Task: estimate the PBE result for CaSc2Si2O8 (P-3c1, No. 165) (biaxial ε_∥ = -2.4%, (0001) plane).
Answer: strain perpendicular to the (0001) plane 2.573 %

Q: What does PBE give for ordered Cd0.5Zn0.5S (P3m1, No. 156) (biaxial ε_∥ = +3%, (0001) plane)?
A: The strain perpendicular to the (0001) plane is -2.033 %.